First-principles data

The reaction HfCl4 → HfCl3* + Cl* at a full inhibitor layer of trimethoxy(propyl)silane (bound by Si(nPr)(OMe)3 + H* → SiC5H13O2* + CH4O; 2.5 per nm²), less one molecule per cell, on amorphous HfO2 surface with an OH density of 6.7 nm⁻² (in-plane cell area 1.19 nm², pressure of the gas 10 Pa) was studied in transition-state theory on HSE06-D3(BJ)//r2SCAN+rVV10 (remark: not checked against measurements; from a constrained structure, not a true saddle; one patch of a glass that a learned potential made; with estimated vibrations), where its log10 k_fwd (k_fwd in s⁻¹, adsorbed reactant) at 250 °C equals 2.7.
Within transition-state theory on optB88-vdW//r2SCAN+rVV10, the reaction imidazole → N2C3H3* + H* (by N-H scission, opening one of the surface's Si-O bonds) on model SiOCH: methylated a-SiO2, 2.8 Si-CH3 nm⁻², 1.4 OH nm⁻² (in-plane cell area 1.45 nm², pressure of the gas 10 Pa) (remark: r2SCAN+rVV10 missed its lab check on sticking probabilities; a lower path may exist; one patch of a glass that a learned potential made; the slab may have a lower form; with estimated vibrations) is found to have a log10 k_fwd (k_fwd in s⁻¹, adsorbed reactant) at 250 °C of -11.8.
Within transition-state theory on optB88-vdW//r2SCAN+rVV10, the reaction Si-H* + GeCl4 → Si-GeCl3* + HCl on Si(100)-(2×1), with one H on each dimer atom (1.18 nm² cell, gas at 10 Pa) (remark: r2SCAN+rVV10 missed its lab check on sticking probabilities; other bonds change too; with estimated vibrations) is found to have a log10 k_fwd (k_fwd in s⁻¹, adsorbed reactant) at 250 °C of -0.6.
Within transition-state theory on HSE06-D3(BJ)//r2SCAN+rVV10, the reaction O-[C3H9Si]* + HfCl4 → O-HfCl3* + [C3H9Si]Cl at a full inhibitor layer of (dimethylamino)trimethylsilane (bound by SiMe3(NMe2) + H* → SiC3H9* + C2H7N; 2.7 per nm²), less one molecule per cell, on amorphous Al2O3 surface with an OH density of 7.2 nm⁻² (in-plane cell area 1.11 nm², pressure of the gas 10 Pa) (remark: not checked against measurements; one patch of a glass that a learned potential made; the slab has a lower form; with estimated vibrations) is found to have a log10 k_fwd (k_fwd in s⁻¹, adsorbed reactant) at 250 °C of -5.2.
The reaction Ti(NMe2)4 → Ti(NMe2)3* + NMe2* (Ti(NMe2)4 = tetrakis(dimethylamido)titanium) at a full inhibitor layer of (dimethylamino)trimethylsilane (bound by SiMe3(NMe2) → SiC5H14N* + ½ H2; 1.9 per nm²) on clean Ru(0001) (in-plane cell area 1.57 nm², pressure of the gas 10 Pa) was studied in transition-state theory on optB88-vdW//r2SCAN+rVV10 (remark: not checked against measurements; from a constrained structure, not a true saddle; the inhibitors move aside, over an unknown barrier; the top may be a constrained point on the way into the layer; with estimated vibrations), where its log10 k_fwd (k_fwd in s⁻¹, adsorbed reactant) at 250 °C equals 0.6.
Within transition-state theory on optB88-vdW//r2SCAN+rVV10, the reaction [C5HF6O2]* + Ru(EtCp)2 → EtCp* + [C5HF6O2]Ru(EtCp) (Ru(EtCp)2 = bis(ethylcyclopentadienyl)ruthenium) at a full inhibitor layer of hexafluoroacetylacetone (enol) (bound by Hhfac + NH2* → C5HO2F6* + NH3; 1.7 per nm²) on amorphous Si3N4 surface with 4.3 NH2 nm⁻² and 4.3 NH nm⁻² (in-plane cell area 1.16 nm², pressure of the gas 10 Pa) (remark: not checked against measurements; from a constrained structure, not a true saddle; its edge-sharing tetrahedra may be unusually reactive; one patch of a glass that a learned potential made; the slab has a lower form; with estimated vibrations) is found to have a log10 k_fwd (k_fwd in s⁻¹, adsorbed reactant) at 250 °C of -34.5.
The reaction [C4H10N]* + Hf(NMe2)4 → NMe2* + [C4H10N]Hf(NMe2)3 (Hf(NMe2)4 = tetrakis(dimethylamido)hafnium) at a full inhibitor layer of butylamine (bound by BuNH2 → C4H10N* + ½ H2; 6.1 per nm²) on clean W(110) (in-plane cell area 1.48 nm², pressure of the gas 10 Pa) was studied in transition-state theory on optB88-vdW//r2SCAN+rVV10 (remark: not checked against measurements; an inhibitor lifts off the surface, over an unknown barrier; from a constrained structure, not a true saddle; with estimated vibrations), where its log10 k_fwd (k_fwd in s⁻¹, adsorbed reactant) at 250 °C equals -68.1.
The reaction TiCl4 → TiCl4* (between the inhibitors) at a full inhibitor layer of acetylacetone (enol) (bound by Hacac → C5H7O2* + ½ H2; 3.4 per nm²), less one molecule per cell, on bare TiN(100) (1.78 nm² cell, gas at 10 Pa) was studied in transition-state theory on optB88-vdW//r2SCAN+rVV10 (remark: not checked against measurements; from a constrained structure, not a true saddle; the adsorbed precursor is ionized, so this holds only at about one per cell; the top may be a constrained point on the way into the layer; with estimated vibrations), where its log10 k_fwd (k_fwd in s⁻¹, adsorbed reactant) at 250 °C equals 10.8.
Within transition-state theory on rev-vdW-DF2//r2SCAN+rVV10, the reaction Ta(NMe2)5 → Ta(NMe2)4* + NMe2* (Ta(NMe2)5 = pentakis(dimethylamido)tantalum) at a full inhibitor layer of acetylacetone (enol) (bound by Hacac → C5H7O2* + ½ H2; 2.7 per nm²) on clean Cu(111) (in-plane cell area 1.48 nm², pressure of the gas 10 Pa) (remark: not checked against measurements; an unconfirmed saddle; the inhibitors move aside, over an unknown barrier; with estimated vibrations) is found to have a log10 k_fwd (k_fwd in s⁻¹, adsorbed reactant) at 250 °C of -7.0.
Within transition-state theory on optB88-vdW//r2SCAN+rVV10, the reaction Mo(NtBu)2(NMe2)2 → Mo(NtBu)2(NMe2)* + NMe2* (Mo(NtBu)2(NMe2)2 = bis(tert-butylimido)bis(dimethylamido)molybdenum) at a full inhibitor layer of bis(dimethylamino)dimethylsilane (bound by SiMe2(NMe2)2 → SiC6H17N2* + ½ H2; 2.0 per nm²) on bare Mo(110) (1.54 nm² cell, gas at 10 Pa) (remark: not checked against measurements; a higher saddle may lie on the way; an unconfirmed saddle; the inhibitors move aside, over an unknown barrier; with estimated vibrations) is found to have a log10 k_fwd (k_fwd in s⁻¹, adsorbed reactant) at 250 °C of -23.7.
Within transition-state theory on rev-vdW-DF2//r2SCAN+rVV10, the reaction MoCl5 → MoCl4* + Cl* on Cu2O(100) with 5.6 bridging OH/nm² (model of native copper oxide) (in-plane cell area 1.43 nm², pressure of the gas 10 Pa) (remark: this method missed its lab check on sticking probabilities; a lower path may exist; a spin crossing wasn't calculated; an electron probably moves on adsorption; includes a rearrangement of the surface; with estimated vibrations) is found to have a log10 k_fwd (k_fwd in s⁻¹, adsorbed reactant) at 250 °C of 8.8.
The reaction O-H* + MoO2(acac)2 → O-MoO(OH)(acac)2* (MoO2(acac)2 = bis(acetylacetonato)dioxomolybdenum) on native oxide of molybdenum, modeled as amorphous MoO3 with 4.1 OH per nm² (in-plane cell area 1.46 nm², pressure of the gas 10 Pa) was studied in transition-state theory on rev-vdW-DF2//r2SCAN+rVV10 (remark: this method missed its lab check on sticking probabilities; an upper limit; from a constrained structure, not a true saddle; one patch of a glass that a learned potential made; with estimated vibrations), where its log10 k_fwd (k_fwd in s⁻¹, adsorbed reactant) at 250 °C equals 4.0.
Within transition-state theory on optB88-vdW//r2SCAN+rVV10, the reaction O-[C3H9Si]* + MoO2Cl2 → O-MoO2Cl* + [C3H9Si]Cl at a full inhibitor layer of (dimethylamino)trimethylsilane (bound by SiMe3(NMe2) + H* → SiC3H9* + C2H7N; 3.0 per nm²), less one molecule per cell, on hydroxylated m-ZrO2(-111) surface (4.5 bridging OH/nm²) (in-plane cell area 1.33 nm², pressure of the gas 10 Pa) (remark: not checked against measurements; with estimated vibrations) is found to have a log10 k_fwd (k_fwd in s⁻¹, adsorbed reactant) at 400 °C of 1.9.
The reaction Mo(PhEt)2 → Mo(PhEt)* + PhEt (Mo(PhEt)2 = bis(ethylbenzene)molybdenum) on amorphous Ta2O5 with 4.7 OH per nm² (1.27 nm² cell, gas at 10 Pa) was studied in transition-state theory on HSE06-D3(BJ)//r2SCAN+rVV10 (remark: r2SCAN+rVV10 missed its lab check on sticking probabilities; a lower path may exist; crowded by its periodic images; from a constrained structure, not a true saddle; one patch of a glass that a learned potential made; the slab has a lower form; with estimated vibrations), where its log10 k_fwd (k_fwd in s⁻¹, adsorbed reactant) at 250 °C equals -14.9.
The reaction O-[C3H9Si]* + MoCl5 → O-MoCl4* + [C3H9Si]Cl at a full inhibitor layer of (dimethylamino)trimethylsilane (bound by SiMe3(NMe2) + H* → SiC3H9* + C2H7N; 2.5 per nm²) on amorphous Si2N2O with surface coverages of 1.7 nm⁻² for NH2, 3.4 nm⁻² for OH and 3.4 nm⁻² for NH (in-plane cell area 1.18 nm², pressure of the gas 10 Pa) was studied in transition-state theory on optB88-vdW//r2SCAN+rVV10 (remark: not checked against measurements; from a constrained structure, not a true saddle; its edge-sharing tetrahedra may be unusually reactive; one patch of a glass that a learned potential made; the slab has a lower form; with estimated vibrations), where its log10 k_fwd (k_fwd in s⁻¹, adsorbed reactant) at 400 °C equals -5.2.
Within transition-state theory on rev-vdW-DF2//r2SCAN+rVV10, the reaction O-[C5H13O2Si]* + Hf(NMe2)4 → O-Hf(NMe2)3* + [C5H13O2Si]NMe2 (Hf(NMe2)4 = tetrakis(dimethylamido)hafnium) at a full inhibitor layer of trimethoxy(propyl)silane (bound by Si(nPr)(OMe)3 + H* → SiC5H13O2* + CH4O; 2.0 per nm²), less one molecule per cell, on amorphous WO3 with 4.1 OH per nm² (a model of tungsten's native oxide) (1.46 nm² cell, gas at 10 Pa) (remark: not checked against measurements; from a constrained structure, not a true saddle; one patch of a glass that a learned potential made; with estimated vibrations) is found to have a log10 k_fwd (k_fwd in s⁻¹, adsorbed reactant) at 250 °C of -7.7.
Within transition-state theory on rev-vdW-DF2//r2SCAN+rVV10, the reaction aniline → C6H6N* + H* (by C-H scission) on bare Co(0001) (0.84 nm² cell, gas at 10 Pa) (remark: this method missed its lab check on sticking probabilities; with estimated vibrations) is found to have a log10 k_fwd (k_fwd in s⁻¹, adsorbed reactant) at 250 °C of 5.6.